Computed values

At the EV93 level, W3ReO12 (I4mm) shows a calculated band gap of 0.00 eV.

At the OFR2 level, MgVBr6 (R-3) shows a density of states within about 0.2 eV of the Fermi level of 0.544 states/eV per atom, a spin polarisation near the Fermi level of 99.86 % and a largest spin moment on one atom of 1.279 μB.

According to vdW-DF2, Sr2TaNO3 (Immm) (at 2 GPa) has a calculated band gap of 0.73 eV.

At the r²SCAN+D3(BJ) level, Hf2ZrNbS8 (P3m1) shows a volume of 21.6 Å³/atom.

According to HISS, MnNbSe3 (P21/m) has a net magnetic moment of 0.04 μB/atom.

According to PBEsol, Ag2Zn5Al (I4/mmm) (started as I4mm) has a formation energy of 0.00 eV/atom.

According to PBEsol, Ba2Bi2O7 (C2/m) (-3.6% biaxial strain in the (010) plane) has a volume of 20.8 Å³/atom.

According to PBEsol, CaP4 (P2_1/c) has a lowest optical phonon at the zone centre (negative if imaginary) of 70.71 cm⁻¹.

At the evGW@r²SCAN level, Mg3In2O6 (R3m) shows a calculated smallest direct gap of 3.882 eV.

At the MS-PBEl level, Na3BrI2 (Imm2) shows a formation energy of -1.43 eV/atom.

According to MS-PBEl, Mn4Co2GaSi (P-4m2) (+2.4% biaxial strain in the (001) plane) (remark: doubtful) has a density of states within about 0.2 eV of the Fermi level of 0.334 states/eV per atom, a spin polarisation near the Fermi level of 99.85 % and a largest spin moment on one atom of 2.967 μB.

At the SevenNet-l3i5 (machine-learned potential) level, Mo3Co3Ag2 (Pmm2) shows a lowest optical phonon at the zone centre (negative if imaginary) of 52.53 cm⁻¹.